DFT results

[r²SCAN+rVV10] La4PSeS2 (space group P2/m): 5d orbital population per La atom (occupied states) = 2.0, 4f orbital population per La atom (occupied states) = 0.2, DOS-weighted average of E − EF over occupied La 4f states = -2.47 eV, 3p orbital population per P atom (occupied states) = 3.7, DOS-weighted average of E − EF over occupied P 3p states = -2.74 eV, 4p orbital population per Se atom (occupied states) = 4.5